{"formula": "Sr4Hf3TiO12", "sg": "P-1, #2", "case": "electron carriers", "xc": "HSE06 + spin-orbit coupling", "Seebeck coefficient α for a doping density of 1e+18/cm³ at 900 K [μV/K]": -639, "Seebeck coefficient α for a doping density of 1e+19/cm³ at 900 K [μV/K]": -441, "Seebeck coefficient α for a doping density of 1e+20/cm³ at 900 K [μV/K]": -244, "Seebeck coefficient α for a doping density of 1e+21/cm³ at 900 K [μV/K]": -83}
{"formula": "RbCd(CO3)F", "sg": "P-6c2, #188", "xc": "HSE", "ε_inf": 2.47, "RI": 1.57, "double refraction": 0.118, "sub-bandgap reflectance": 0.049, "electronic polarizability volume [Å³ per formula unit]": 8.41}
{"formula": "Sr3Fe3TaSi2O14", "sg": "P321", "xc": "r2SCAN+U and HSE06", "band center of the strongest IR absorption [cm^-1]": 546, "intensity of the strongest IR band [km/mol]": 2989, "combined IR intensity of all vibrational modes [km/mol]": 19297, "frequency of the highest polar LO mode [cm^-1]": 1016}
{"formula": "KYSiS4", "sg": "P21, #4", "xc": "r²SCAN", "Fröhlich polaron constant α of conduction electrons": 3.45, "binding energy of the electron polaron [meV]": 107, "electron polaron mass [m₀]": 3.2, "averaged LO-phonon energy ELO [meV]": 30}
{"formula": "Sr3GeO", "sg": "Imma, #74", "xc": "r2SCAN+rVV10", "remark": "without LO-TO splitting", "ω_max(Γ) [cm^-1]": 357}
{"formula": "Pd3Cu", "sg": "Pm-3m, #221", "xc": "r²SCAN", "pressure coefficient dω/dp of the highest optical phonon [cm-1/GPa]": 3.1, "mode gamma of the highest-energy phonon": 2.43, "minimum mode Grüneisen parameter for frequencies at or above 50 cm-1": 2.2, "B0 [GPa]": 179}
{"formula": "Sc6TeO12", "sg": "R-3, #148", "case": "at 600 K", "xc": "r²SCAN", "wavenumber below which vibrational modes carry 50% of the heat current [cm^-1]": 77, "wavenumber below which vibrational modes carry 90% of the heat current [cm^-1]": 280}
{"formula": "coesite (SiO2)", "case": "hole transport", "xc": "r2SCAN + spin-orbit coupling", "maximum PF/τ at 300 K [×10¹⁰ W/(m K² s)]": 10, "maximum PF/τ at 600 K [×10¹⁰ W/(m K² s)]": 19, "maximum PF/τ at 900 K [×10¹⁰ W/(m K² s)]": 22}
{"formula": "Li2TaNbO6", "sg": "P4mm, #99", "xc": "r²SCAN", "largest longitudinal piezoelectric stress constant [C m⁻²]": 3.01, "piezoelectric coefficient d33 maximized over crystal orientation [pC/N]": 22.8, "largest shear component of the piezoelectric strain tensor [pC/N]": 32.5, "absolute value of the hydrostatic piezoelectric charge coefficient [pC/N]": 14.4, "largest longitudinal piezoelectric voltage constant [mV m/N]": 136, "square of the maximum thickness-mode electromechanical coupling factor [%]": 35.0}
{"formula": "Ag2VF6", "sg": "P42/mnm", "xc": "r2SCAN+U", "formation enthalpy [eV/atom]": -2.24}
{"formula": "BaMg4Si3", "sg": "P4/mmm", "xc": "HSE06 + spin-orbit coupling", "thermoelectric power of the undoped crystal at 300 K [μV/K]": 31, "thermoelectric power of the undoped crystal at 600 K [μV/K]": 43, "thermoelectric power of the undoped crystal at 900 K [μV/K]": 44}
{"formula": "Yb4OCl6", "sg": "P63mc, #186", "xc": "r²SCAN", "elastic tensor component C11 [GPa]": 72.6, "elastic tensor component C12 [GPa]": 38.7, "elastic tensor component C13 [GPa]": 30.7, "elastic tensor component C33 [GPa]": 76.1, "elastic tensor component C44 [GPa]": 15.1}